Crystal; System; Method; Remark; Equilibrium charge state over the entire bandgap of amorphous In2O3 [e]
O-vacancy defect near the interface of an amorphous HfO2 film on amorphous In2O3; site with 3 Hf and 1 In neighbors in amorphous HfO2, 2.0 Å away from interface 1; DFT-r2SCAN; "one site in one model; shallow levels aren't counted; a lower state of another sort isn't counted; a lower structure may be missing"; 2